Relaxed structures from a DFT study of W on Si's site at the Si core of the basal 90° Shockley partial in SiC (P63mc)

They can include metastable forms and reference structures, such as a clean host or a free molecule. Learned potentials proposed many of the starting structures, and made any amorphous part.

The defect in the dipole's cell (C448Si447W, charge +1, net moment 1 μB), relaxed in r2SCAN:
896
Lattice="19.5527 -20.1928 -1.5565 17.7566 20.1928 1.5522 0 0 12.3107" pbc="T T T"
Si 8.973 -2.386 -0.186
C 8.888 -5.503 -0.064
C 17.579 -17.963 -0.015
Si 19.373 -17.341 -0.01
C 19.456 -15.449 -0.011
Si 15.95 -14.783 -0.012
Si 21.246 -14.825 -0.012
C 15.975 -12.897 -0.012
C 21.284 -12.923 -0.014
Si 14.212 -12.263 -0.012
Si 19.514 -12.288 -0.012
Si 24.853 -12.316 -0.02
C 14.206 -10.394 -0.013
C 19.52 -10.396 -0.012
C 24.864 -10.404 -0.014
Si 12.43 -9.783 -0.015
Si 17.743 -9.763 -0.012
Si 23.082 -9.762 -0.012
Si 28.432 -9.769 -0.016
C 12.411 -7.912 -0.02
C 17.719 -7.871 -0.011
C 23.073 -7.851 -0.009
C 28.44 -7.838 -0.009
Si 8.882 -7.35 -0.036
Si 14.17 -7.279 -0.013
Si 19.488 -7.242 -0.009
Si 24.854 -7.211 -0.008
Si 30.232 -7.213 -0.017
C 14.129 -5.403 -0.009
C 19.435 -5.352 -0.007
C 24.824 -5.297 -0.003
C 30.254 -5.291 -0.02
Si 10.643 -4.885 -0.02
Si 5.407 -4.812 -0.022
Si 15.873 -4.747 -0.006
Si 21.199 -4.711 -0.008
Si 32.077 -4.692 -0.012
Si 26.612 -4.647 0.025
C 10.652 -3.055 -0.009
C 5.488 -2.926 -0.02
C 15.773 -2.856 0.001
C 21.086 -2.815 -0.009
C 32.15 -2.782 -0.016
Si 13.988 -2.253 0.003
Si 3.788 -2.239 0.01
Si 19.265 -2.2 -0.004
Si 24.646 -2.13 0.014
Si 30.362 -2.114 -0.028
C 13.786 -0.366 0.027
C 19.061 -0.315 0.001
C 36.005 -0.303 -0.006
C 26.559 -2.701 0.079
C 4.052 -0.347 0.07
Si 5.932 0.242 0.122
Si 11.991 0.229 0.071
W 27.501 0.454 0.262
Si 9.406 0.204 1.201
C 8.07 -3.027 1.362
Si 25.159 0.515 1.428
C 8.969 2.094 1.412
C 20.231 -17.981 1.532
C 22.12 -15.468 1.528
C 16.808 -15.429 1.526
Si 23.921 -14.855 1.521
Si 18.588 -14.806 1.526
C 13.329 -12.874 1.526
C 18.625 -12.911 1.526
C 23.953 -12.943 1.521
Si 16.86 -12.276 1.526
Si 22.179 -12.299 1.525
C 11.55 -10.405 1.525
C 16.861 -10.394 1.526
C 22.19 -10.399 1.526
C 27.539 -10.414 1.522
Si 9.772 -9.803 1.522
Si 15.086 -9.77 1.527
Si 20.408 -9.764 1.528
Si 25.759 -9.764 1.525
C 9.764 -7.94 1.51
C 15.063 -7.889 1.525
C 20.389 -7.864 1.529
C 25.759 -7.841 1.53
Si 11.529 -7.321 1.525
Si 16.823 -7.254 1.529
Si 22.164 -7.232 1.53
Si 27.545 -7.202 1.535
C 6.255 -5.456 1.515
C 11.508 -5.461 1.529
C 16.771 -5.37 1.532
C 22.116 -5.336 1.532
C 27.548 -5.277 1.549
Si 8.028 -4.876 1.456
Si 13.24 -4.784 1.529
Si 18.525 -4.727 1.532
Si 23.887 -4.688 1.535
Si 29.376 -4.666 1.532
C 2.885 -2.872 1.54
C 13.167 -2.895 1.541
C 18.413 -2.834 1.535
C 23.777 -2.79 1.537
C 29.427 -2.755 1.533
Si 6.371 -2.359 1.525
Si 11.395 -2.31 1.526
Si 16.609 -2.217 1.542
Si 21.937 -2.182 1.535
Si 33.109 -2.173 1.526
C 21.706 -0.298 1.532
C 33.354 -0.278 1.503
Si 19.899 0.327 1.541
Si 35.163 0.339 1.525
Si 29.953 0.483 1.483
C 14.385 2.178 1.55
C 19.733 2.219 1.542
C 30.095 2.346 1.548
Si 5.183 2.794 1.543
Si 10.754 2.756 1.515
Si 16.156 2.821 1.546
Si 21.474 2.865 1.541
Si 31.881 2.923 1.541
C 5.249 4.694 1.535
C 10.689 4.658 1.53
C 16.07 4.712 1.542
C 21.401 4.747 1.545
C 31.93 4.799 1.54
Si 7.057 5.304 1.508
Si 12.471 5.314 1.539
Si 17.839 5.355 1.542
Si 28.432 5.473 1.548
C 7.078 7.226 1.526
C 12.445 7.225 1.54
C 17.799 7.25 1.542
C 23.122 7.28 1.546
C 28.428 7.332 1.542
Si 10.655 7.85 1.537
Si 16.013 7.869 1.542
Si 21.343 7.887 1.543
Si 26.652 7.922 1.547
C 10.658 9.769 1.541
C 16.007 9.764 1.543
C 21.329 9.764 1.542
C 26.644 9.78 1.537
Si 14.229 10.401 1.543
Si 19.558 10.395 1.543
Si 24.867 10.386 1.539
C 14.249 12.309 1.546
C 19.571 12.286 1.544
C 24.865 12.252 1.534
Si 16.039 12.929 1.546
Si 21.346 12.898 1.541
C 16.092 14.825 1.549
C 21.387 14.78 1.542
Si 17.889 15.449 1.549
Si 27.598 -2.197 1.642
C 11.155 -0.421 1.592
C 1.341 -0.318 1.55
C 16.395 -0.331 1.559
Si 3.151 0.301 1.567
Si 14.571 0.285 1.583
C 3.353 2.192 1.55
C 24.944 2.361 1.554
Si 26.675 2.986 1.611
C 26.676 4.844 1.575
Si 23.15 5.402 1.55
C 17.999 17.346 1.555
Si 16.252 17.994 1.551
C 6.744 -0.524 1.757
C 27.938 -0.356 1.947
C 8.276 -0.527 2.47
Si 8.806 -2.357 2.905
Si 8.881 -7.337 3.044
C 8.877 -5.478 3.019
Si 10.616 -4.829 3.049
C 24.435 -0.247 3.003
C 30.758 -0.23 2.99
Si 22.563 0.357 3.049
Si 32.544 0.372 3.039
Si 7.943 2.717 2.971
C 7.955 4.639 3.025
C 17.573 -17.963 3.063
Si 19.368 -17.341 3.068
C 19.453 -15.449 3.066
Si 15.955 -14.776 3.066
Si 21.243 -14.824 3.065
C 15.979 -12.893 3.066
C 21.282 -12.923 3.064
Si 14.211 -12.27 3.068
Si 19.513 -12.288 3.066
Si 24.855 -12.318 3.058
C 14.208 -10.399 3.066
C 19.52 -10.397 3.067
C 24.865 -10.405 3.064
Si 12.433 -9.789 3.063
Si 17.742 -9.765 3.067
Si 23.082 -9.764 3.066
Si 28.432 -9.769 3.064
C 12.418 -7.923 3.059
C 17.719 -7.873 3.068
C 23.071 -7.854 3.068
C 28.44 -7.838 3.074
Si 14.173 -7.28 3.063
Si 19.487 -7.243 3.069
Si 24.851 -7.216 3.07
Si 30.232 -7.212 3.075
C 14.132 -5.404 3.064
C 19.433 -5.354 3.071
C 24.819 -5.309 3.072
C 30.255 -5.29 3.083
Si 5.407 -4.818 3.064
Si 15.873 -4.745 3.071
Si 21.196 -4.713 3.071
Si 26.604 -4.66 3.091
Si 32.08 -4.695 3.073
C 5.493 -2.941 3.072
C 10.574 -2.935 3.056
C 15.77 -2.852 3.078
C 21.08 -2.819 3.072
C 32.162 -2.792 3.076
C 26.539 -2.741 3.109
Si 3.783 -2.249 3.08
Si 13.979 -2.247 3.085
Si 19.262 -2.201 3.075
Si 24.67 -2.138 3.054
Si 30.386 -2.112 3.065
C 3.97 -0.351 3.109
C 13.701 -0.365 3.14
C 19.051 -0.317 3.072
C 35.997 -0.302 3.074
Si 5.765 0.239 3.146
Si 0.503 0.321 3.092
Si 17.249 0.311 3.086
C 6.068 2.129 3.067
C 11.664 2.119 3.086
C 17.074 2.204 3.082
C 22.365 2.243 3.08
C 32.709 2.263 3.072
Si 2.489 2.829 3.092
Si 13.455 2.781 3.089
Si 18.828 2.843 3.079
Si 24.081 2.921 3.102
Si 34.49 2.876 3.075
Si 29.287 3.019 3.101
C 13.379 4.68 3.08
C 18.744 4.729 3.08
C 24.039 4.793 3.096
C 29.305 4.863 3.083
Si 9.76 5.276 3.064
Si 15.158 5.334 3.082
Si 20.502 5.373 3.082
Si 25.786 5.447 3.106
Si 31.078 5.45 3.081
C 9.759 7.205 3.075
C 15.123 7.238 3.081
C 20.465 7.261 3.081
C 25.772 7.311 3.089
Si 7.978 7.857 3.069
Si 13.334 7.858 3.081
Si 18.684 7.878 3.081
Si 23.995 7.905 3.084
Si 29.313 7.928 3.082
C 13.332 9.766 3.082
C 18.672 9.764 3.081
C 23.984 9.77 3.078
Si 11.553 10.414 3.081
Si 16.898 10.398 3.082
Si 22.211 10.391 3.08
C 11.566 12.341 3.085
C 16.917 12.297 3.084
C 22.216 12.27 3.079
Si 13.364 12.95 3.084
Si 18.699 12.917 3.083
Si 23.989 12.869 3.073
C 18.751 14.808 3.086
C 13.406 14.854 3.086
Si 20.537 15.427 3.084
Si 15.218 15.467 3.086
C 15.319 17.368 3.088
Si 18.908 17.979 3.094
Si 11.821 0.22 3.187
C 27.547 2.369 3.159
Si 27.879 0.571 3.577
Si 8.339 0.213 4.293
C 8.056 -3.006 4.495
Si 29.979 0.551 4.503
C 8.797 2.08 4.502
C 20.228 -17.979 4.605
Si 22.038 -17.361 4.609
C 22.119 -15.466 4.603
C 16.806 -15.432 4.605
Si 23.92 -14.853 4.596
Si 18.587 -14.808 4.606
C 13.324 -12.885 4.605
C 18.624 -12.913 4.605
C 23.953 -12.942 4.596
Si 16.859 -12.277 4.606
Si 22.179 -12.299 4.602
C 11.55 -10.406 4.602
C 16.86 -10.395 4.606
C 22.19 -10.399 4.605
C 27.538 -10.416 4.599
Si 9.773 -9.804 4.597
Si 15.085 -9.77 4.604
Si 20.408 -9.763 4.605
Si 25.759 -9.763 4.603
C 9.765 -7.942 4.583
C 15.062 -7.888 4.604
C 20.39 -7.863 4.607
C 25.758 -7.839 4.608
Si 11.527 -7.319 4.588
Si 16.823 -7.254 4.606
Si 22.166 -7.23 4.608
Si 27.543 -7.195 4.616
C 6.255 -5.462 4.596
C 11.506 -5.456 4.581
C 16.77 -5.37 4.609
C 22.121 -5.331 4.61
C 27.531 -5.262 4.63
Si 8.019 -4.867 4.555
Si 13.247 -4.795 4.603
Si 18.524 -4.727 4.61
Si 23.896 -4.681 4.611
Si 29.333 -4.615 4.61
C 2.887 -2.866 4.62
C 13.181 -2.916 4.613
C 18.411 -2.834 4.614
C 23.801 -2.774 4.606
C 29.325 -2.631 4.606
Si 11.414 -2.363 4.626
Si 6.375 -2.299 4.608
Si 16.61 -2.217 4.617
Si 21.944 -2.178 4.606
Si 33.118 -2.175 4.606
C 1.355 -0.318 4.64
C 16.408 -0.331 4.624
C 21.701 -0.296 4.579
C 33.339 -0.279 4.594
Si 14.596 0.287 4.64
Si 19.894 0.327 4.601
Si 35.152 0.34 4.61
Si 25.109 0.381 4.615
C 3.367 2.187 4.634
C 14.4 2.18 4.623
C 19.725 2.219 4.616
C 24.964 2.281 4.636
C 30.15 2.398 4.623
Si 10.685 2.683 4.598
Si 5.203 2.779 4.627
Si 16.163 2.824 4.621
Si 21.465 2.864 4.616
Si 31.9 2.947 4.618
C 10.656 4.617 4.61
C 5.256 4.684 4.615
C 16.075 4.713 4.619
C 21.397 4.748 4.619
C 26.666 4.836 4.648
C 31.944 4.815 4.617
Si 7.064 5.29 4.587
Si 12.454 5.293 4.616
Si 17.842 5.356 4.619
Si 23.143 5.414 4.624
Si 28.428 5.458 4.632
C 7.08 7.218 4.604
C 12.437 7.214 4.617
C 17.801 7.251 4.62
C 23.117 7.288 4.621
C 28.427 7.321 4.622
Si 10.653 7.85 4.614
Si 16.015 7.869 4.619
Si 21.34 7.89 4.62
Si 26.652 7.92 4.624
C 10.658 9.769 4.618
C 16.007 9.765 4.62
C 21.328 9.766 4.619
C 26.644 9.777 4.614
Si 14.23 10.403 4.62
Si 19.556 10.396 4.62
Si 24.868 10.387 4.616
C 14.249 12.312 4.622
C 19.57 12.286 4.621
C 24.866 12.256 4.611
Si 16.039 12.93 4.622
Si 21.345 12.898 4.619
C 16.091 14.826 4.624
C 21.386 14.778 4.621
Si 17.889 15.45 4.625
C 17.998 17.349 4.631
Si 16.249 17.995 4.628
Si 27.369 -2.085 4.683
C 6.593 -0.404 4.687
Si 3.178 0.296 4.666
Si 26.67 2.98 4.68
C 11.025 -0.534 4.836
C 26.869 -0.252 4.85
C 9.483 -0.555 5.512
Si 8.973 -2.386 5.97
C 17.579 -17.964 6.14
Si 19.372 -17.342 6.145
C 19.456 -15.45 6.144
Si 15.943 -14.79 6.142
Si 21.245 -14.826 6.143
C 15.971 -12.902 6.143
C 21.284 -12.924 6.142
Si 14.208 -12.269 6.142
Si 19.514 -12.288 6.143
Si 24.853 -12.316 6.135
C 14.205 -10.397 6.142
C 19.52 -10.397 6.144
C 24.864 -10.404 6.141
Si 12.43 -9.784 6.14
Si 17.743 -9.764 6.144
Si 23.083 -9.762 6.143
Si 28.433 -9.771 6.139
C 12.411 -7.912 6.135
C 17.719 -7.872 6.145
C 23.073 -7.85 6.146
C 28.442 -7.843 6.146
Si 8.882 -7.351 6.119
Si 14.17 -7.278 6.142
Si 19.488 -7.242 6.146
Si 24.854 -7.209 6.148
Si 30.233 -7.214 6.138
C 8.888 -5.503 6.091
C 14.129 -5.403 6.146
C 19.434 -5.352 6.148
C 30.257 -5.293 6.133
Si 10.643 -4.885 6.136
Si 5.407 -4.812 6.133
Si 15.873 -4.746 6.149
Si 21.197 -4.71 6.148
Si 32.079 -4.693 6.143
C 10.652 -3.055 6.146
C 5.488 -2.926 6.136
C 21.083 -2.814 6.147
C 32.158 -2.786 6.137
Si 30.374 -2.115 6.126
C 24.228 -0.266 6.114
C 35.997 -0.303 6.146
C 30.656 -0.22 6.083
Si 22.485 0.348 6.134
Si 32.502 0.374 6.125
C 11.691 2.121 6.142
Si 7.954 2.72 6.09
C 7.959 4.642 6.125
Si 9.76 5.279 6.144
Si 7.978 7.856 6.146
C 24.825 -5.295 6.154
Si 26.613 -4.637 6.189
C 15.774 -2.856 6.157
Si 13.988 -2.253 6.159
Si 3.787 -2.239 6.165
Si 19.263 -2.199 6.151
Si 24.635 -2.125 6.173
C 13.787 -0.366 6.183
C 4.052 -0.347 6.225
C 19.058 -0.313 6.152
Si 11.992 0.229 6.226
Si 0.494 0.322 6.165
Si 17.242 0.311 6.166
C 6.099 2.138 6.183
C 17.071 2.203 6.162
C 22.347 2.244 6.153
C 27.517 2.349 6.226
C 32.702 2.259 6.153
Si 13.467 2.793 6.153
Si 18.827 2.84 6.159
Si 24.063 2.936 6.155
Si 34.486 2.871 6.157
Si 29.27 2.955 6.176
C 13.384 4.687 6.155
C 18.744 4.728 6.159
C 24.03 4.803 6.157
C 29.295 4.824 6.167
Si 15.162 5.337 6.156
Si 20.502 5.372 6.159
Si 25.781 5.448 6.177
Si 31.067 5.432 6.158
C 9.76 7.207 6.152
C 15.125 7.239 6.158
C 20.465 7.261 6.159
C 25.77 7.312 6.165
Si 13.335 7.857 6.155
Si 18.684 7.877 6.159
Si 23.993 7.905 6.161
Si 29.312 7.927 6.158
C 13.334 9.764 6.157
C 18.672 9.764 6.159
C 23.983 9.77 6.156
Si 11.555 10.41 6.158
Si 16.898 10.398 6.16
Si 22.21 10.391 6.158
C 11.573 12.33 6.161
C 16.916 12.298 6.161
C 22.216 12.269 6.157
Si 13.367 12.947 6.162
Si 18.698 12.918 6.161
Si 23.99 12.867 6.152
C 13.412 14.849 6.164
C 18.75 14.809 6.163
Si 20.537 15.43 6.162
Si 15.221 15.466 6.164
C 15.325 17.367 6.166
Si 18.91 17.979 6.173
C 26.558 -2.701 6.25
Si 5.931 0.242 6.277
Si 27.156 0.536 6.549
Si 9.406 0.204 7.356
C 8.07 -3.027 7.517
Si 8.028 -4.876 7.611
Si 25.065 0.535 7.57
C 8.969 2.094 7.568
C 20.231 -17.981 7.687
C 22.12 -15.468 7.683
C 16.809 -15.43 7.68
Si 23.921 -14.855 7.676
Si 18.588 -14.807 7.681
C 13.327 -12.876 7.682
C 18.624 -12.912 7.681
C 23.953 -12.943 7.676
Si 16.86 -12.277 7.68
Si 22.179 -12.299 7.68
C 11.55 -10.404 7.679
C 16.86 -10.395 7.681
C 22.19 -10.398 7.682
C 27.539 -10.415 7.678
Si 9.772 -9.802 7.677
Si 15.086 -9.77 7.68
Si 20.408 -9.764 7.683
Si 25.759 -9.763 7.68
C 9.764 -7.94 7.665
C 15.063 -7.889 7.68
C 20.389 -7.864 7.685
C 25.76 -7.84 7.685
Si 11.529 -7.321 7.68
Si 16.823 -7.254 7.684
Si 22.164 -7.231 7.685
Si 27.548 -7.204 7.688
C 6.255 -5.456 7.67
C 11.508 -5.461 7.684
C 16.771 -5.369 7.687
C 22.115 -5.335 7.688
C 27.557 -5.285 7.698
Si 13.24 -4.784 7.684
Si 18.525 -4.726 7.688
Si 23.886 -4.686 7.69
Si 29.382 -4.667 7.686
C 2.884 -2.871 7.695
C 13.167 -2.895 7.697
C 18.413 -2.832 7.692
C 23.769 -2.789 7.694
C 29.452 -2.766 7.686
Si 6.371 -2.359 7.68
Si 11.395 -2.31 7.681
Si 16.61 -2.216 7.698
Si 21.933 -2.179 7.69
Si 33.113 -2.175 7.681
C 11.156 -0.421 7.747
C 1.339 -0.318 7.704
C 16.396 -0.33 7.715
C 21.687 -0.296 7.688
C 33.349 -0.28 7.661
Si 3.15 0.301 7.721
Si 14.572 0.285 7.739
Si 19.891 0.327 7.697
Si 35.158 0.338 7.681
Si 29.934 0.399 7.672
C 3.352 2.192 7.705
C 14.385 2.178 7.705
C 19.727 2.219 7.698
C 30.087 2.291 7.709
C 24.91 2.388 7.707
Si 5.183 2.794 7.699
Si 10.754 2.756 7.67
Si 16.156 2.821 7.701
Si 21.467 2.865 7.695
Si 31.864 2.901 7.696
Si 26.658 2.999 7.747
C 5.249 4.694 7.69
C 10.69 4.658 7.686
C 16.071 4.711 7.698
C 21.398 4.748 7.7
C 31.923 4.784 7.696
C 26.667 4.851 7.724
Si 7.057 5.304 7.663
Si 12.471 5.313 7.694
Si 17.84 5.354 7.698
Si 23.146 5.407 7.704
Si 28.427 5.467 7.7
C 7.078 7.226 7.681
C 12.445 7.224 7.695
C 17.8 7.25 7.698
C 23.119 7.283 7.701
C 28.427 7.327 7.696
Si 10.656 7.849 7.692
Si 16.014 7.869 7.698
Si 21.341 7.888 7.699
Si 26.651 7.923 7.7
C 10.659 9.768 7.696
C 16.007 9.764 7.698
C 21.328 9.765 7.697
C 26.644 9.78 7.692
Si 14.229 10.4 7.698
Si 19.557 10.396 7.698
Si 24.866 10.385 7.694
C 14.249 12.309 7.701
C 19.57 12.287 7.699
C 24.865 12.252 7.689
Si 16.039 12.929 7.701
Si 21.346 12.899 7.696
C 16.091 14.825 7.703
C 21.387 14.78 7.697
Si 17.889 15.449 7.703
C 17.998 17.347 7.709
Si 16.25 17.994 7.705
Si 27.658 -2.115 7.754
C 6.744 -0.524 7.913
C 28.175 -0.251 7.873
C 8.276 -0.527 8.626
Si 8.806 -2.357 9.06
Si 7.943 2.717 9.126
C 17.576 -17.963 9.219
Si 19.37 -17.34 9.223
C 19.454 -15.448 9.221
Si 15.957 -14.774 9.219
Si 21.244 -14.824 9.22
C 15.98 -12.892 9.221
C 21.282 -12.922 9.219
Si 14.214 -12.266 9.22
Si 19.513 -12.287 9.22
Si 24.855 -12.317 9.213
C 14.208 -10.397 9.219
C 19.52 -10.396 9.222
C 24.866 -10.405 9.219
Si 12.433 -9.788 9.218
Si 17.742 -9.764 9.221
Si 23.083 -9.763 9.221
Si 28.433 -9.769 9.219
C 12.418 -7.922 9.214
C 17.719 -7.873 9.223
C 23.073 -7.852 9.223
C 28.441 -7.839 9.229
Si 8.881 -7.337 9.2
Si 14.173 -7.28 9.218
Si 19.487 -7.243 9.224
Si 24.854 -7.212 9.223
Si 30.233 -7.215 9.23
C 8.877 -5.478 9.174
C 14.132 -5.404 9.219
C 19.433 -5.353 9.227
C 24.826 -5.302 9.224
C 30.26 -5.294 9.238
Si 5.407 -4.818 9.219
Si 10.616 -4.829 9.204
Si 15.873 -4.745 9.226
Si 21.197 -4.712 9.227
Si 32.084 -4.699 9.228
Si 26.615 -4.649 9.219
C 5.493 -2.941 9.227
C 10.574 -2.935 9.211
C 15.77 -2.852 9.234
C 21.08 -2.817 9.23
C 32.174 -2.799 9.233
C 26.564 -2.728 9.211
Si 3.782 -2.249 9.235
Si 13.979 -2.246 9.241
Si 19.262 -2.2 9.232
Si 24.676 -2.13 9.198
Si 30.405 -2.116 9.224
C 19.054 -0.315 9.234
C 35.998 -0.302 9.229
C 24.39 -0.243 9.156
C 30.792 -0.24 9.185
Si 0.503 0.321 9.247
Si 17.25 0.311 9.244
Si 22.545 0.358 9.205
Si 32.555 0.368 9.212
C 6.068 2.129 9.222
C 11.664 2.119 9.241
C 17.075 2.204 9.239
C 22.355 2.245 9.237
C 32.711 2.259 9.229
Si 2.489 2.829 9.247
Si 13.455 2.781 9.245
Si 18.828 2.843 9.236
Si 34.49 2.874 9.229
Si 29.283 3.008 9.238
C 7.955 4.639 9.181
C 13.379 4.68 9.236
C 18.745 4.729 9.237
C 29.302 4.856 9.234
Si 9.76 5.276 9.22
Si 15.159 5.334 9.237
Si 20.502 5.373 9.238
Si 31.075 5.445 9.233
C 9.759 7.205 9.23
C 15.124 7.238 9.237
C 20.465 7.261 9.238
C 25.77 7.317 9.242
Si 7.978 7.857 9.224
Si 13.334 7.858 9.236
Si 18.684 7.878 9.237
Si 23.993 7.907 9.24
Si 29.313 7.929 9.234
C 13.332 9.766 9.238
C 18.672 9.765 9.237
C 23.982 9.771 9.234
Si 11.553 10.414 9.236
Si 16.898 10.398 9.237
Si 22.21 10.391 9.235
C 11.567 12.34 9.239
C 16.917 12.298 9.239
C 22.215 12.271 9.235
Si 13.365 12.948 9.239
Si 18.698 12.918 9.238
Si 23.989 12.87 9.228
C 18.75 14.808 9.241
C 13.407 14.851 9.24
Si 20.537 15.427 9.239
Si 15.219 15.466 9.242
C 15.322 17.366 9.243
Si 18.907 17.978 9.249
C 3.97 -0.351 9.264
C 13.701 -0.365 9.295
Si 5.765 0.239 9.3
Si 11.821 0.22 9.342
C 27.53 2.377 9.289
Si 24.066 2.935 9.251
C 24.032 4.803 9.254
Si 25.78 5.456 9.254
Si 27.845 0.56 9.539
Si 8.339 0.212 10.448
C 9.765 -7.942 10.738
Si 11.527 -7.319 10.744
C 11.506 -5.456 10.737
Si 8.019 -4.867 10.71
C 8.056 -3.006 10.65
C 21.715 -0.295 10.75
Si 25.103 0.392 10.745
Si 29.963 0.56 10.656
C 8.796 2.08 10.657
Si 7.065 5.29 10.743
C 20.23 -17.979 10.761
Si 22.039 -17.361 10.765
C 22.119 -15.466 10.758
C 16.808 -15.429 10.759
Si 23.92 -14.853 10.751
Si 18.589 -14.807 10.761
C 13.33 -12.871 10.76
C 18.624 -12.912 10.76
C 23.953 -12.942 10.752
Si 16.861 -12.275 10.76
Si 22.179 -12.299 10.757
C 11.55 -10.403 10.757
C 16.86 -10.394 10.761
C 22.19 -10.398 10.759
C 27.538 -10.415 10.755
Si 9.773 -9.803 10.752
Si 15.086 -9.768 10.759
Si 20.409 -9.763 10.76
Si 25.759 -9.763 10.758
C 15.062 -7.887 10.759
C 20.391 -7.862 10.762
C 25.758 -7.838 10.763
Si 16.823 -7.254 10.761
Si 22.167 -7.229 10.762
Si 27.542 -7.194 10.767
C 6.255 -5.462 10.752
C 16.771 -5.37 10.764
C 22.124 -5.329 10.765
C 27.531 -5.256 10.776
Si 13.247 -4.795 10.758
Si 18.524 -4.727 10.766
Si 23.9 -4.678 10.762
Si 29.336 -4.62 10.762
C 2.887 -2.866 10.776
C 13.181 -2.916 10.768
C 18.411 -2.834 10.77
C 23.812 -2.771 10.758
C 29.33 -2.637 10.755
Si 11.414 -2.363 10.781
Si 6.374 -2.299 10.763
Si 16.61 -2.217 10.773
Si 21.95 -2.178 10.762
Si 33.122 -2.174 10.764
Si 27.378 -2.122 10.79
C 6.592 -0.404 10.842
C 1.356 -0.318 10.795
C 16.408 -0.331 10.781
C 26.843 -0.31 10.794
C 33.358 -0.28 10.759
Si 3.179 0.296 10.821
Si 14.597 0.287 10.796
Si 19.9 0.327 10.766
Si 35.162 0.34 10.77
C 3.367 2.187 10.789
C 14.401 2.18 10.779
C 19.727 2.218 10.775
C 24.964 2.287 10.779
C 30.148 2.404 10.771
Si 10.684 2.683 10.754
Si 5.203 2.78 10.782
Si 16.164 2.824 10.777
Si 21.467 2.864 10.776
Si 31.902 2.949 10.767
Si 26.662 2.999 10.799
C 10.656 4.617 10.765
C 5.256 4.684 10.77
C 16.075 4.713 10.775
C 21.399 4.748 10.778
C 26.667 4.849 10.794
C 31.946 4.817 10.771
Si 12.454 5.293 10.771
Si 17.842 5.356 10.776
Si 23.144 5.415 10.784
Si 28.431 5.468 10.778
C 7.08 7.218 10.759
C 12.437 7.214 10.773
C 17.801 7.251 10.776
C 23.118 7.288 10.78
C 28.428 7.328 10.774
Si 10.653 7.85 10.769
Si 16.015 7.869 10.775
Si 21.34 7.89 10.777
Si 26.651 7.922 10.779
C 10.658 9.769 10.773
C 16.007 9.765 10.776
C 21.328 9.766 10.775
C 26.643 9.778 10.77
Si 14.23 10.403 10.776
Si 19.556 10.396 10.776
Si 24.867 10.388 10.771
C 14.249 12.311 10.778
C 19.569 12.286 10.777
C 24.866 12.256 10.766
Si 16.039 12.929 10.778
Si 21.345 12.898 10.775
C 16.091 14.825 10.78
C 21.386 14.779 10.776
Si 17.889 15.45 10.781
C 17.999 17.349 10.787
Si 16.249 17.994 10.784
C 11.025 -0.534 10.991
C 9.482 -0.555 11.668
C 30.658 -0.216 12.239
Si 7.954 2.72 12.245
C 24.293 -0.258 12.283
Si 0.498 0.322 12.322
Si 17.244 0.311 12.323
Si 22.515 0.352 12.3
Si 32.518 0.38 12.279
C 6.099 2.138 12.338
C 11.691 2.12 12.297
C 17.072 2.203 12.319
C 22.361 2.243 12.312
C 32.702 2.265 12.308
Si 13.467 2.793 12.308
Si 18.828 2.84 12.316
Si 24.08 2.926 12.312
Si 34.49 2.875 12.311
Si 29.303 3.016 12.311
C 7.959 4.642 12.28
C 13.384 4.687 12.311
C 18.744 4.727 12.315
C 24.038 4.794 12.317
C 29.31 4.865 12.317
Si 9.76 5.279 12.299
Si 15.161 5.337 12.312
Si 20.503 5.372 12.316
Si 25.788 5.445 12.336
Si 31.081 5.452 12.311
C 9.76 7.207 12.307
C 15.125 7.239 12.313
C 20.465 7.26 12.316
C 25.773 7.31 12.321
Si 7.978 7.857 12.301
Si 13.335 7.857 12.311
Si 18.684 7.878 12.315
Si 23.995 7.904 12.318
Si 29.314 7.931 12.313
C 13.334 9.764 12.313
C 18.672 9.764 12.315
C 23.984 9.77 12.312
Si 11.555 10.41 12.314
Si 16.898 10.398 12.315
Si 22.211 10.39 12.313
C 11.572 12.329 12.318
C 16.917 12.298 12.317
C 22.216 12.269 12.312
Si 13.367 12.946 12.319
Si 18.698 12.918 12.316
Si 23.99 12.867 12.307
C 13.412 14.849 12.322
C 18.75 14.809 12.319
Si 20.537 15.429 12.318
Si 15.222 15.465 12.321
C 15.327 17.365 12.324
Si 18.91 17.979 12.329
C 27.544 2.446 12.358
